Simulation summary

Q: What does MACE-MPA-0 (machine-learned potential) give for RbCu3SSe (#156)?
A: The lowest ω_opt(Γ) (< 0 if imaginary) is 58.37 cm^-1.